Q: What does HSE06 hybrid DFT give for Sr2NdTaO6 (P21/c) (remark: 4f levels left out)?
A: The theoretical minimum direct energy gap is 5.44 eV.

Q: What does HSE06 hybrid DFT give for hexagonal TlInSe2 (P63/mmc)?
A: The theoretical minimum direct energy gap is 1.21 eV.
Measurements on TlInSe2 (TlSe type, I4/mcm) find a smallest direct gap of 1.36 eV (single crystal, forbidden direct transition fit, optical absorption).

Task: estimate the HSE06 hybrid DFT result for Cs2TiS3 (Cmcm).
Answer: theoretical minimum direct energy gap 2.23 eV

Task: estimate the HSE06 hybrid DFT result for monoclinic NaAg2BiO4 (P2/c).
Answer: theoretical minimum direct energy gap 1.19 eV

Task: estimate the r2SCAN meta-GGA result for hexagonal ErGaO3 (P63cm) (remark: 4f levels left out).
Answer: theoretical minimum direct energy gap 3.70 eV

Task: estimate the HSE06 hybrid DFT result for trigonal InGaCl6 (P312).
Answer: theoretical minimum direct energy gap 5.17 eV

Q: What does HSE06 hybrid DFT give for rhombohedral Ba2ThMn2As4 (R-3m)?
A: The theoretical minimum direct energy gap is 1.37 eV.

Task: estimate the HSE06 hybrid DFT result for LiGeClF2 (P21/m).
Answer: theoretical minimum direct energy gap 5.71 eV

Task: estimate the HSE06 hybrid DFT result for wurtzite MgTe (P63mc).
Answer: theoretical minimum direct energy gap 3.38 eV and theoretical band gap including spin-orbit coupling 3.09 eV
In experiments on it, the band gap is 3.49 eV (β, wurtzite, direct).

Q: What does HSE06 hybrid DFT give for monoclinic PmTaO4 (P21/c) (remark: 4f levels left out)?
A: The theoretical minimum direct energy gap is 5.40 eV.

Q: What does DFT (PBEsol) give for orthorhombic InTiNbN4 (Ima2)?
A: The theoretical minimum direct energy gap is 0.85 eV.

Q: What does HSE06 hybrid DFT give for rhombohedral BaHgF4 (R-3m)?
A: The theoretical minimum direct energy gap is 4.41 eV.